Simulation summary

## PbSn5Se6 [C2/m]
r²SCAN results
unit cell dimension a: 7.403 angstrom
b lattice parameter: 12.81 angstrom
unit-cell parameter c: 7.399 angstrom
ρ<sub>calc</sub>: 6.397 g/cm³
nearest-neighbor distance averaged over all atoms: 2.991 angstrom
β angle of the conventional unit cell: 109.5 degrees

## rhombohedral CsLuSTe [R3m]
r²SCAN results
remark: without LO-TO splitting
top zone-centre optical mode: 227 1/cm

## rhombohedral Cd<sub>2</sub>Zn<sub>5</sub>Se<sub>7</sub> [R3m]
HSE results
computed direct gap E<sub>g</sub>,dir: 1.830 eV

## tetragonal HfRhCuSi<sub>2</sub> [I-4m2]
PET-OMat-S (machine-learned potential) results
remark: without LO-TO splitting
top zone-centre optical mode: 516 1/cm

## Ag2CuAl9 [P-3m1]
GGA-PBEsol results
remark: without LO-TO splitting
top zone-centre optical mode: 328 1/cm

## pyrite-type SiN<sub>2</sub>, -1.2% biaxial strain in the (001) plane
GGA-PBEsol results
static dielectric constant κ: 10.8

## cubic NbW<sub>2</sub>Mo [F-43m]
PBEsol+DMFT results
largest long-lived d-shell local moment in the paramagnetic state: 0.059 μB
maximum short-time (τ = 0) d-shell moment: 1.731 μB
QP mass enhancement: 1.042

## orthorhombic YPt<sub>2</sub>Cu<sub>3</sub> [Imm2]
GGA-PBEsol results
room-temperature resistivity: 16.3 μΩ·cm